First-principles data

* CsRbThBaS$_{4}$ [P2/m, #10]: r2SCAN meta-GGA (remark: without LO-TO splitting) top zone-centre optical mode 281 cm-1
* CsNa2As [R-3m]: MS-PBEl ΔE$_{f}$ -0.36 eV atom⁻¹